Relaxed structures from a DFT study of interstitial O near the interface of amorphous HfO2 on amorphous InGa3Zn2O8

They can include metastable forms and reference structures, such as a clean host or a free molecule. Learned potentials proposed many of the starting structures, and made any amorphous part.

A periodic cell (Ga30Hf40In10O161Zn20), relaxed in r2SCAN:
261
Lattice="11 0 0 0 11 0 0 0 25.96" pbc="T T T"
O 6.307 8.369 0.033
Ga 0.868 4.828 0.19
O 0.627 1.305 0.378
Ga 1.84 9.326 0.496
O 0.814 7.825 0.588
O 4.258 0 0.661
O 4.523 5.725 0.73
O 10.244 5.737 0.926
O 3.501 8.469 0.89
Zn 4.751 1.898 0.978
In 9.723 2.429 1.082
O 7.746 9.895 1.325
Zn 7.265 0.805 1.716
O 1.783 5.452 1.72
O 7.225 5.973 1.716
In 9.823 9.885 1.843
Zn 7.035 8.025 1.895
O 1.038 10.306 1.891
Ga 1.394 1.281 2.121
O 6.168 2.653 2.145
Zn 5.699 4.623 2.076
Ga 4.46 9.76 2.088
O 3.141 2.031 2.174
Ga 0.409 6.827 2.202
O 9.556 7.79 2.226
O 0.545 3.006 2.384
In 3.382 6.753 2.37
O 9.311 0.87 2.499
O 8.835 3.681 2.536
Ga 8.906 5.529 2.498
Zn 2.639 3.84 2.704
O 5.136 8.041 2.899
O 5.764 0.036 2.959
O 1.657 7.846 3.129
O 4.224 4.96 3.389
O 3.319 10.167 3.482
Zn 7.498 2.834 3.618
O 10.585 5.773 3.579
Zn 4.031 1.009 3.693
Ga 1.478 9.649 3.745
Ga 0.189 4.047 3.894
O 7.641 8.945 3.855
O 1.178 0.775 4.046
O 10.438 9.671 4.024
O 8.16 6.111 4.235
In 9.454 7.777 4.409
In 10.086 0.808 4.526
Ga 6.724 10.65 4.459
O 1.908 4.222 4.577
Ga 5.151 7.738 4.737
O 3.349 6.899 4.945
O 8.01 0.944 4.955
O 10.23 2.973 5.041
O 6.616 3.57 5.101
O 6.746 8.827 5.071
O 3.692 1.989 5.25
Ga 3.456 5.037 5.184
Ga 7.216 5.225 5.506
O 1.615 9.333 5.627
O 5.771 6.322 5.717
O 5.828 0.265 5.965
In 1.913 1.274 6.011
Zn 5.069 2.913 6.168
Ga 2.685 8.026 6.233
O 9.778 7.893 6.446
O 4.5 8.651 6.433
O 10.816 0.365 6.571
Zn 10.992 9.371 6.699
Ga 7.423 1.094 6.772
Ga 10.444 3.409 6.811
O 4.014 4.487 6.868
Ga 4.723 10.373 7.11
O 7.93 5.217 7.238
O 1.065 2.676 7.317
O 10.53 5.157 7.305
O 3.026 0.043 7.406
Zn 5.681 7.205 7.405
O 6.308 2.333 7.571
O 9.088 2.335 7.58
Ga 9.116 6.63 7.619
O 1.968 7.433 7.791
O 8.315 10.762 7.781
Ga 9.916 0.66 8.222
O 7.409 7.657 8.217
Zn 0.899 5.862 8.351
O 5.78 10.42 8.599
In 7.685 3.625 8.656
O 0.381 9.846 8.674
Ga 4.191 4.664 8.788
O 4.534 6.653 8.882
Ga 7.437 9.429 8.853
Ga 2.191 10.351 8.907
Zn 1.767 2.661 9.031
Zn 5.459 1.536 9.177
O 3.768 2.865 9.172
O 10.186 6.916 9.22
Ga 2.847 7.391 9.487
O 6.008 4.629 9.581
O 2.367 5.465 9.634
O 3.455 9.185 9.583
O 1.947 0.785 9.986
Ga 10.712 8.709 10.024
O 9.903 1.022 10.054
O 7.174 2.055 10.072
O 8.933 9.342 10.13
In 6.308 6.649 10.192
O 8.852 4.175 10.432
O 6.413 8.839 10.477
O 1.328 7.853 10.618
Ga 9.541 5.884 10.687
Ga 4.856 9.893 10.687
O 4.848 0.712 10.791
O 1.115 3.151 10.764
Ga 8.291 0.937 11.015
Zn 0.485 0.466 11.158
In 3.319 1.999 11.219
O 8.13 6.869 11.188
Ga 1.836 4.801 11.441
Zn 7.2 3.479 11.528
O 3.537 4.025 11.708
O 10.964 5.339 11.692
Ga 7.941 8.813 11.689
O 5.055 6.704 11.865
O 0.073 9.625 11.862
In 10.25 3.154 12.011
O 7.681 10.686 12.214
O 4.51 9.382 12.4
O 8.328 2.115 12.499
Ga 4.726 5.08 12.529
Ga 1.129 8.062 12.505
O 10.962 1.309 12.832
O 2.101 6.339 12.828
O 2.794 0.946 12.933
O 6.236 4.146 12.964
Zn 5.683 8.069 13.201
O 1.281 3.743 13.33
O 10.577 7.429 13.407
O 7.585 8.253 13.383
Zn 10.36 10.421 13.474
Zn 3.455 10.236 13.648
O 9.7 4.208 13.805
Hf 0.236 5.54 13.873
Hf 7.404 0.815 14.088
Hf 1.547 1.961 14.102
O 2.101 8.637 14.065
O 4.295 5.257 14.376
Zn 8.913 7.47 14.541
O 5.717 2.034 14.692
Hf 3.171 6.937 14.711
O 8.912 10.684 14.741
Hf 5.739 4.028 15.034
O 4.909 7.96 14.975
O 0.522 10.805 15.058
O 8.457 2.145 15.338
O 6.117 10.627 15.275
O 1.651 5.682 15.365
O 3.018 2.454 15.498
O 3.301 10.591 15.541
O 7.324 5.08 15.58
O 10.062 5.968 15.613
O 0.385 2.205 15.759
Hf 9.127 4.099 15.802
Hf 9.93 0.857 16.114
Hf 4.597 1.009 16.114
O 7.94 7.897 16.16
Hf 1.56 9.474 16.157
Hf 6.158 8.875 16.433
O 2.69 7.681 16.602
O 10.986 8.124 16.701
O 5.405 3.932 17.013
O 10.95 4.131 17.052
Hf 0.681 6.223 17.08
Hf 1.82 3.003 17.152
O 5.464 7.189 17.543
O 10.115 10.394 17.51
O 5.943 1.206 17.618
O 8.426 4.274 17.706
Hf 9.131 8.504 17.744
Hf 6.843 5.64 17.791
O 9.502 1.835 17.895
O 3.489 1.886 17.893
O 4.941 9.711 17.945
O 7.488 9.71 17.907
O 2.15 10.104 17.896
O 2.18 4.838 18.011
Hf 3.675 8.087 18.434
O 1.032 1.795 18.561
O 8.229 6.853 18.676
Hf 5.277 2.849 18.799
Hf 10.042 3.649 18.892
O 10.741 5.771 18.897
O 1.644 7.519 18.979
Hf 6.397 10.939 19.227
Hf 10.059 0.422 19.268
Hf 2.662 0.511 19.32
O 6.043 4.792 19.397
O 10.131 8.44 19.542
O 3.828 6.475 19.686
O 6.909 2.101 19.807
Hf 1.773 5.628 19.92
O 4.62 0.931 19.995
O 3.241 9.419 20.099
O 8.349 10.809 20.133
O 8.826 4.522 20.237
O 0.773 10.791 20.17
O 0.712 3.911 20.314
O 4.18 3.442 20.425
Hf 9.46 6.492 20.432
O 9.834 2.091 20.482
Hf 0.964 8.774 20.516
O 6.138 9.739 20.948
O 2.352 1.617 21.134
Hf 4.742 5.32 21.166
Hf 7.64 3.233 21.302
O 0.407 6.789 21.259
O 8.06 7.684 21.314
Hf 0.548 2.312 21.537
O 2.651 5.578 21.744
Hf 8.106 9.622 21.817
Hf 4.361 9.034 21.86
O 10.261 9.501 21.906
Hf 4.209 2.005 21.988
O 6.641 4.881 21.965
O 5.302 7.17 22.023
O 2.275 8.429 22.163
O 9.141 5.678 22.431
O 6.228 2.123 22.516
O 4.219 10.955 22.512
O 4.247 3.967 22.89
Hf 7.257 6.647 22.927
O 8.69 2.814 22.987
O 0.47 3.482 23.131
Hf 1.621 6.741 23.077
O 0.426 0.931 23.222
O 7.242 8.668 23.518
O 8.68 10.742 23.515
Hf 10.675 10.137 23.732
Hf 9.634 4.409 23.915
O 0.243 8.161 23.891
O 3.17 1.712 24.012
O 4.298 8.921 24.009
Hf 7.101 2.183 24.418
O 3.12 6.352 24.396
O 0.315 5.765 24.512
O 5.821 5.945 24.467
Hf 3.93 10.864 24.546
O 6.081 0.275 24.696
Hf 1.261 2.167 24.658
O 8.527 6.475 24.693
Hf 4.137 4.469 24.771
O 1.921 10.276 24.903
O 8.027 3.893 25.133
Hf 7.516 9.931 25.162
Hf 4.668 7.451 25.328
O 5.413 2.984 25.387
Hf 10.204 7.356 25.413
O 10.68 3.456 25.514
O 2.334 3.809 25.472
O 9.665 9.406 25.537
Zn 7.217 5.494 25.824
O 8.185 1.237 25.921

A periodic cell (Ga30Hf40In10O161Zn20), relaxed in r2SCAN:
261
Lattice="11 0 0 0 11 0 0 0 25.96" pbc="T T T"
Ga 0.879 4.831 0.198
O 0.618 1.305 0.35
Ga 1.832 9.323 0.556
O 4.378 10.983 0.627
O 0.654 7.932 0.727
O 4.521 5.718 0.75
O 3.481 8.444 0.913
Zn 4.779 1.893 0.961
O 10.277 5.791 0.963
In 9.715 2.428 1.069
O 7.687 9.941 1.309
Zn 7.255 0.829 1.725
O 1.834 5.468 1.718
O 7.2 5.852 1.691
Zn 7.165 7.947 1.692
In 9.773 9.856 1.817
O 0.962 10.33 1.895
Ga 4.533 9.751 2.047
Ga 1.395 1.262 2.097
O 3.148 2.011 2.128
Zn 5.691 4.569 2.087
O 6.215 2.607 2.151
Ga 0.506 6.761 2.25
O 0.555 2.997 2.346
O 9.154 7.786 2.266
O 9.298 0.871 2.49
Ga 8.908 5.58 2.496
In 3.462 6.75 2.534
O 8.909 3.708 2.572
Zn 2.626 3.81 2.666
O 5.304 8.032 2.745
O 5.777 0.021 3.028
O 1.695 7.87 3.131
O 3.256 10.238 3.27
O 4.211 4.868 3.402
Zn 7.568 2.824 3.635
O 10.599 5.786 3.588
Zn 4.052 0.994 3.653
Ga 1.488 9.67 3.725
Ga 0.138 4.016 3.857
O 1.17 0.769 4.047
O 10.368 9.658 3.982
O 8.123 6.125 4.228
In 9.256 7.897 4.443
In 10.079 0.801 4.516
Ga 5.837 7.881 4.501
Ga 6.756 10.661 4.523
O 1.876 3.99 4.583
O 7.36 8.941 4.566
O 8.012 1.019 4.959
O 10.192 2.969 5.042
O 3.159 6.684 4.965
O 6.609 3.596 5.068
Ga 3.371 4.907 5.198
O 3.788 1.9 5.27
O 4.533 9.034 5.262
Ga 7.206 5.225 5.51
O 5.855 6.486 5.636
O 1.625 9.323 5.594
In 1.926 1.349 5.966
O 5.97 0.157 6.102
Ga 2.615 7.913 6.122
Zn 5.122 2.902 6.166
O 9.794 7.882 6.45
O 10.82 0.361 6.559
O 4.416 8.655 6.722
Zn 0.016 9.36 6.679
Ga 7.505 1.121 6.818
Ga 10.436 3.397 6.81
O 4.104 4.484 6.859
O 7.883 5.241 7.249
Ga 4.711 10.486 7.217
O 1.075 2.702 7.309
O 10.482 5.133 7.348
O 3 0.11 7.41
Zn 5.679 7.133 7.396
O 6.333 2.338 7.588
O 9.096 2.312 7.598
Ga 9.101 6.644 7.626
O 1.927 7.451 7.769
O 8.34 10.748 7.82
Ga 9.96 0.607 8.246
O 7.397 7.677 8.205
Zn 0.875 5.881 8.339
In 7.7 3.637 8.671
O 0.351 9.872 8.673
O 5.77 10.463 8.711
Ga 4.191 4.66 8.792
O 4.527 6.65 8.873
Ga 7.436 9.433 8.878
Ga 2.172 10.363 8.89
Zn 1.761 2.651 9.03
Zn 5.465 1.596 9.229
O 3.763 2.868 9.175
O 10.175 6.927 9.227
Ga 2.831 7.408 9.447
O 6.007 4.635 9.585
O 2.359 5.474 9.616
O 3.449 9.203 9.552
O 1.938 0.786 9.988
Ga 10.707 8.713 10.031
O 9.915 1.025 10.071
O 7.19 2.072 10.089
In 6.295 6.652 10.206
O 8.932 9.34 10.152
O 8.86 4.18 10.441
O 6.412 8.826 10.492
O 1.329 7.865 10.608
Ga 9.541 5.891 10.695
Ga 4.865 9.929 10.661
O 4.846 0.753 10.84
O 1.129 3.155 10.769
Ga 8.301 0.94 11.024
Zn 0.495 0.461 11.178
In 3.292 2.013 11.236
O 8.123 6.864 11.196
Ga 1.839 4.821 11.424
Zn 7.215 3.485 11.549
O 3.536 4.04 11.703
O 10.969 5.341 11.69
Ga 7.938 8.81 11.703
O 5.045 6.704 11.875
O 0.076 9.622 11.871
In 10.26 3.156 12.018
O 7.674 10.688 12.216
O 4.496 9.389 12.37
O 8.332 2.115 12.51
Ga 4.724 5.081 12.541
Ga 1.13 8.059 12.503
O 10.95 1.307 12.839
O 2.101 6.34 12.825
O 2.766 0.936 12.934
O 6.24 4.155 12.973
Zn 5.669 8.088 13.189
O 1.273 3.735 13.336
O 10.575 7.424 13.404
O 7.575 8.252 13.395
Zn 10.356 10.416 13.481
Zn 3.451 10.233 13.635
O 9.697 4.214 13.806
Hf 0.24 5.537 13.875
Hf 7.399 0.817 14.088
Hf 1.533 1.952 14.113
O 2.099 8.635 14.066
O 4.298 5.254 14.388
Zn 8.91 7.458 14.541
O 5.71 2.037 14.695
Hf 3.174 6.938 14.713
O 8.908 10.685 14.739
Hf 5.75 4.031 15.042
O 4.909 7.964 14.97
O 0.527 10.818 15.06
O 8.446 2.147 15.341
O 6.114 10.627 15.271
O 1.656 5.683 15.367
O 3.006 2.442 15.503
O 3.302 10.584 15.532
O 7.337 5.078 15.59
O 10.07 5.965 15.617
O 0.362 2.223 15.76
Hf 9.142 4.092 15.81
Hf 9.923 0.86 16.112
Hf 4.593 1.003 16.112
O 7.946 7.892 16.164
Hf 1.562 9.477 16.156
Hf 6.163 8.873 16.428
O 2.694 7.683 16.603
O 10.991 8.126 16.703
O 5.408 3.941 17.02
O 10.96 4.139 17.063
Hf 0.69 6.226 17.085
Hf 1.82 3.004 17.156
O 5.472 7.188 17.543
O 10.119 10.395 17.504
O 5.941 1.206 17.61
O 8.438 4.278 17.715
Hf 9.135 8.505 17.745
Hf 6.854 5.639 17.796
O 9.507 1.843 17.889
O 3.49 1.887 17.895
O 4.942 9.711 17.935
O 7.492 9.711 17.9
O 2.149 10.111 17.895
O 2.191 4.837 18.014
Hf 3.685 8.084 18.434
O 1.031 1.791 18.561
O 8.24 6.854 18.677
Hf 5.279 2.848 18.797
Hf 10.052 3.655 18.899
O 10.754 5.774 18.906
O 1.655 7.518 18.981
Hf 6.408 10.943 19.222
Hf 10.075 0.428 19.256
Hf 2.672 0.508 19.321
O 6.067 4.782 19.408
O 10.14 8.445 19.544
O 3.84 6.47 19.684
O 6.919 2.098 19.788
Hf 1.785 5.628 19.923
O 4.628 0.932 19.993
O 3.25 9.419 20.095
O 8.364 10.812 20.119
O 0.779 10.794 20.178
O 0.726 3.91 20.32
O 8.846 4.532 20.253
O 4.19 3.443 20.427
Hf 9.471 6.502 20.441
O 9.847 2.093 20.471
Hf 0.975 8.776 20.517
O 6.147 9.745 20.939
O 2.361 1.62 21.129
Hf 4.751 5.32 21.174
Hf 7.63 3.245 21.282
O 0.419 6.793 21.267
O 8.056 7.682 21.304
Hf 0.554 2.304 21.532
O 2.663 5.584 21.748
Hf 8.12 9.622 21.8
Hf 4.373 9.034 21.862
O 10.279 9.481 21.921
Hf 4.213 2.004 21.992
O 6.65 4.891 21.974
O 5.311 7.173 22.018
O 2.287 8.434 22.16
O 6.233 2.133 22.489
O 9.153 5.71 22.454
O 4.216 10.952 22.509
O 4.248 3.964 22.895
Hf 7.255 6.664 22.938
O 8.7 2.819 22.951
O 0.472 3.48 23.129
Hf 1.635 6.752 23.079
O 0.448 0.925 23.222
O 7.256 8.688 23.488
O 8.693 10.761 23.49
Hf 10.675 10.145 23.738
Hf 9.65 4.395 23.893
O 0.292 8.182 23.935
O 3.178 1.709 24.021
O 4.303 8.905 24.012
Hf 7.116 2.178 24.389
O 3.117 6.349 24.404
O 0.324 5.778 24.523
O 5.803 5.936 24.464
Hf 3.934 10.846 24.544
O 6.093 0.294 24.628
Hf 1.273 2.176 24.656
O 8.505 6.492 24.725
Hf 4.149 4.467 24.778
O 1.95 10.266 24.958
O 8.057 3.876 25.109
Hf 7.51 9.959 25.133
O 5.44 2.991 25.385
Hf 4.642 7.436 25.368
Hf 10.198 7.35 25.401
O 10.685 3.482 25.522
O 2.34 3.813 25.48
O 9.626 9.402 25.522
Zn 7.192 5.435 25.798
O 8.197 1.238 25.891
O 6.322 8.364 25.912

A periodic cell (Ga30Hf40In10O161Zn20), relaxed in r2SCAN:
261
Lattice="11 0 0 0 11 0 0 0 25.96" pbc="T T T"
O 6.258 8.387 0.043
Ga 0.843 4.822 0.163
O 0.625 1.335 0.388
Ga 1.789 9.376 0.512
O 4.503 5.704 0.702
O 4.249 10.982 0.66
O 0.459 8.115 0.838
O 3.401 8.445 0.837
O 10.256 5.834 0.945
Zn 4.784 1.878 0.999
In 9.745 2.422 1.112
O 7.717 9.939 1.325
O 1.791 5.488 1.646
Zn 7.29 0.835 1.709
O 7.155 5.863 1.719
Zn 7.07 7.984 1.85
In 9.812 9.776 1.819
O 1.099 10.379 1.928
Ga 1.416 1.286 2.136
O 6.235 2.634 2.142
Zn 5.695 4.564 2.106
Ga 4.463 9.754 2.076
O 3.166 2.03 2.183
Ga 0.491 6.777 2.235
In 3.42 6.724 2.34
O 0.592 3.034 2.383
O 9.043 7.762 2.369
O 9.359 0.823 2.481
Ga 8.869 5.62 2.525
O 8.931 3.73 2.586
Zn 2.605 3.826 2.716
O 5.092 8.017 2.803
O 5.768 0.074 2.95
O 1.725 7.824 3.129
O 4.198 4.929 3.379
O 3.357 10.147 3.503
Zn 7.57 2.852 3.646
O 10.6 5.831 3.578
Zn 4.059 1.001 3.702
Ga 1.51 9.634 3.729
Ga 0.121 4.061 3.88
O 10.454 9.594 3.937
O 1.181 0.772 4.07
O 8.203 6.05 4.304
O 6.768 8.794 4.258
In 10.093 0.756 4.512
In 9.363 7.803 4.515
Ga 6.753 10.681 4.452
O 1.861 4.255 4.571
Ga 5.167 7.757 4.685
O 8.013 1.037 4.907
O 10.234 2.955 5.047
O 3.395 6.887 4.95
O 6.569 3.597 5.067
Ga 3.422 5.023 5.177
O 3.699 1.962 5.269
O 7.798 9.094 5.326
Ga 7.208 5.211 5.545
O 1.645 9.336 5.615
O 5.875 6.439 5.718
O 5.889 0.211 5.971
In 1.925 1.209 6.016
Zn 5.075 2.906 6.167
Ga 2.727 8.032 6.218
O 4.55 8.675 6.374
O 9.98 7.762 6.502
O 10.804 0.301 6.554
Zn 0.053 9.322 6.744
Ga 7.473 1.089 6.763
Ga 10.471 3.369 6.816
O 4.051 4.509 6.847
Ga 4.757 10.367 7.118
O 1.066 2.591 7.33
O 7.947 5.194 7.263
O 3.056 0.017 7.42
O 10.544 5.081 7.404
Zn 5.718 7.263 7.409
O 6.329 2.315 7.556
O 9.1 2.3 7.572
Ga 9.155 6.591 7.651
O 2.017 7.445 7.788
O 8.335 10.759 7.803
Ga 9.946 0.634 8.225
O 7.46 7.641 8.239
Zn 0.93 5.884 8.348
O 5.801 10.396 8.614
In 7.712 3.603 8.663
O 0.415 9.849 8.698
Ga 4.221 4.669 8.777
O 4.576 6.661 8.869
Ga 7.473 9.418 8.857
Ga 2.229 10.342 8.932
Zn 1.795 2.658 9.03
Zn 5.479 1.538 9.169
O 3.792 2.869 9.16
O 10.224 6.905 9.252
Ga 2.889 7.387 9.494
O 6.028 4.617 9.584
O 2.409 5.468 9.635
O 3.492 9.178 9.6
O 1.978 0.781 10
Ga 10.741 8.698 10.039
O 9.929 1.018 10.056
O 7.195 2.045 10.072
O 8.965 9.334 10.142
In 6.341 6.637 10.188
O 8.874 4.162 10.447
O 6.447 8.826 10.483
O 1.366 7.849 10.626
Ga 9.565 5.871 10.702
Ga 4.899 9.894 10.686
O 4.873 0.716 10.786
O 1.143 3.149 10.763
Ga 8.315 0.927 11.014
Zn 0.508 0.456 11.159
In 3.343 1.996 11.222
O 8.153 6.854 11.204
Ga 1.862 4.797 11.438
Zn 7.219 3.469 11.533
O 3.56 4.018 11.715
O 10.991 5.326 11.702
Ga 7.967 8.801 11.695
O 5.074 6.7 11.856
O 0.098 9.614 11.87
In 10.271 3.145 12.012
O 7.699 10.677 12.212
O 4.551 9.392 12.404
O 8.343 2.103 12.5
Ga 4.748 5.079 12.527
Ga 1.151 8.05 12.51
O 10.976 1.299 12.83
O 2.123 6.327 12.837
O 2.815 0.94 12.935
O 6.259 4.147 12.967
Zn 5.704 8.06 13.198
O 1.297 3.729 13.336
O 10.599 7.415 13.412
O 7.606 8.246 13.391
Zn 10.368 10.413 13.471
Zn 3.474 10.226 13.645
O 9.716 4.196 13.812
Hf 0.255 5.524 13.877
Hf 7.412 0.807 14.081
Hf 1.56 1.945 14.103
O 2.122 8.629 14.067
O 4.314 5.251 14.376
Zn 8.928 7.452 14.545
O 5.723 2.029 14.687
Hf 3.184 6.925 14.717
O 8.921 10.679 14.736
Hf 5.756 4.021 15.033
O 4.922 7.95 14.972
O 0.534 10.803 15.055
O 8.459 2.139 15.336
O 6.123 10.62 15.27
O 1.664 5.671 15.375
O 3.025 2.446 15.499
O 3.308 10.582 15.54
O 7.339 5.071 15.588
O 10.073 5.959 15.616
O 0.389 2.207 15.756
Hf 9.14 4.087 15.809
Hf 9.937 0.854 16.107
Hf 4.601 1.002 16.106
O 7.946 7.883 16.163
Hf 1.568 9.468 16.153
Hf 6.164 8.869 16.427
O 2.7 7.678 16.606
O 10.992 8.119 16.702
O 5.41 3.937 17.014
O 10.956 4.129 17.06
Hf 0.684 6.218 17.084
Hf 1.824 3 17.15
O 5.471 7.186 17.547
O 10.116 10.389 17.501
O 5.944 1.207 17.607
O 8.436 4.276 17.719
Hf 9.133 8.5 17.741
Hf 6.848 5.634 17.794
O 9.51 1.838 17.883
O 3.491 1.882 17.889
O 4.943 9.709 17.936
O 7.493 9.708 17.898
O 2.143 10.105 17.895
O 2.183 4.833 18.017
Hf 3.682 8.082 18.435
O 1.038 1.792 18.561
O 8.232 6.852 18.683
Hf 5.273 2.847 18.792
Hf 10.048 3.652 18.9
O 10.744 5.772 18.906
O 1.647 7.518 18.984
Hf 6.397 10.938 19.213
Hf 10.056 0.42 19.255
Hf 2.665 0.508 19.315
O 6.062 4.777 19.405
O 10.129 8.443 19.544
O 3.83 6.464 19.677
O 6.91 2.099 19.79
Hf 1.774 5.625 19.921
O 4.621 0.933 19.987
O 3.243 9.425 20.092
O 8.348 10.809 20.125
O 0.762 10.794 20.18
O 0.719 3.907 20.323
O 8.848 4.53 20.269
O 4.178 3.443 20.422
Hf 9.454 6.506 20.445
O 9.843 2.088 20.46
Hf 0.962 8.775 20.51
O 6.126 9.742 20.924
O 2.355 1.606 21.132
Hf 4.738 5.321 21.171
Hf 7.613 3.245 21.281
O 0.399 6.793 21.268
O 8.044 7.688 21.32
Hf 0.549 2.292 21.525
O 2.651 5.585 21.743
Hf 8.08 9.631 21.811
Hf 4.36 9.044 21.855
O 10.248 9.467 21.931
Hf 4.207 2.01 21.988
O 6.637 4.896 21.967
O 5.283 7.177 22.015
O 2.274 8.434 22.146
O 6.224 2.132 22.503
O 9.13 5.721 22.485
O 4.229 10.963 22.515
O 8.702 2.792 22.933
O 4.243 3.969 22.891
Hf 7.226 6.668 22.944
O 0.473 3.469 23.125
Hf 1.622 6.756 23.07
O 0.401 0.933 23.218
O 7.158 8.704 23.489
O 8.641 10.76 23.491
Hf 10.643 10.148 23.733
Hf 9.649 4.357 23.856
O 3.162 1.714 24.007
O 0.326 8.201 23.968
O 4.261 8.925 24.003
Hf 7.098 2.193 24.407
O 3.089 6.346 24.399
O 0.293 5.782 24.506
O 5.786 5.956 24.453
Hf 3.919 10.866 24.548
O 6.065 0.302 24.708
Hf 1.26 2.152 24.66
O 8.438 6.624 24.747
Hf 4.129 4.463 24.781
O 1.895 10.323 24.917
O 7.999 3.952 25.024
Hf 7.48 9.927 25.154
Hf 4.629 7.455 25.324
O 5.412 2.984 25.397
Hf 10.172 7.349 25.381
O 10.646 3.479 25.52
O 2.312 3.806 25.456
O 9.581 9.411 25.485
Zn 7.185 5.496 25.814
O 8.204 1.304 25.908
